Computed values

YSc2Rh3 (P4/mmm), neutral Rh-on-Y antisite, 24-atom cell by HSE => density of states within about 0.4 eV of the Fermi energy 0.361 states/eV per atom
hexagonal InGaAlN3 (P6_3mc) by HSE => calculated maximum bandgap in the neighbourhood of the Fermi energy 2.110 eV, calculated HOMO-LUMO gap 2.110 eV
Y4PtIn3 (P4/mmm), (110) surface, 5.0 Å film by r²SCAN => surface energy γ 0.9 J/m²
LaAgCu, (110) thin film, approximately 8 Å thick, indexed in the unit cell of the ordered structure by HSE => calculated electronic band gap 0.0 eV
CaCuP (P63/mmc) by SCAN (remark: doubtful: the average over energy may be far from the value at the Fermi level itself, and can even change the other way) => density of states within about 0.4 eV of the Fermi energy 0.169 states/eV per atom
monoclinic Pb3CdSnTe5(010) slab (Cm), film thickness 4.5 Å by vdW-DF2 => ionization energy 5.2 eV
rhombohedral CaAu2Al (R-3m) by MACE-MPA-0 (machine-learned potential) => bulk modulus 58 GPa
triclinic Fe9O10 (P-1), neutral native Fe interstitial (Fe_i), periodic cell with 38 atoms by r²SCAN (remark: not the ground state) => density of states within about 0.4 eV of the Fermi energy 0.350 states/eV per atom, spin polarization ratio near the Fermi energy -99.96 %, net magnetic moment of the simulation cell (spin only) 78 Bohr magnetons, max. atomic spin moment ms 3.664 Bohr magnetons
triclinic InSe3 (P1), two-dimensional crystal, number of layers: 2 by PET-OMat-S+D3(BJ) (machine-learned potential) => energy of cleavage 0.4 J/m²
tetragonal TiW2 (I4/mmm), neutral interstitial O atom (O_i), W-rich environment, 27 atoms per supercell by HSE (remark: doubtful: it includes the strain energy of another functional's geometry) => defect formation energy -2.3 eV
tetragonal In2GaPSb2(100) slab (I-4m2), film thickness 6.6 Å by LDA => electron affinity χ 4.6 eV
CaSnO3 (Pnma) by r²SCAN => cell parameter a 5.684 Å, lattice parameter b 7.894 Å, lattice constant c 5.513 Å [experimental value: a = 3.93 Å (perovskite, cubic or pseudocubic cell, on the paper's own axes)]
monoclinic WMoSe2Te2 (Cm), two-dimensional crystal, number of layers: 2 by rVV10 (remark: doubtful) => hole effective mass (harmonic mean over directions) 3.743 m0
tetragonal Ru2RhAl3 (P4/mmm), Au replacing Rh (Au_Rh), site fraction 1/4 by r²SCAN => substitutional energy 1.1 eV
orthorhombic Na2AuCoO4(010) slab (Amm2), film thickness 3.6 Å by HISS (remark: not the ground state) => net magnetic moment μ 0.2 μB/atom
tetragonal BZrN2Cl (I-4m2), O replacing N (O_N), site fraction 1/10 by HSE => calculated maximum bandgap in the neighbourhood of the Fermi energy 3.235 eV, calculated HOMO-LUMO gap 0.000 eV, net magnetic moment of the simulation cell (spin only) 1 Bohr magnetons, max. atomic spin moment ms 0.164 Bohr magnetons